DFT results

Within r2SCAN+rVV10, the reaction N-InMe2* + N2H4 → N-InMe(NHNH2)* + CH4 (co-reactant's ligand exchange; following N-H* + InMe3 → N-InMe2* + CH4; the grafted In is bonded to one N and two NH2 of the surface) on β-Si₃N₄(0001) slab with 6.0 NH₂ and 6.0 NH surface sites per nm² (computational cell spanning 1.50 nm^2) (remark: this method missed its lab check on barriers) is found to have a transition-state energy relative to the separated reactants of 0.70 eV and an activation barrier for the reverse reaction, starting from the adsorbed products of 1.44 eV.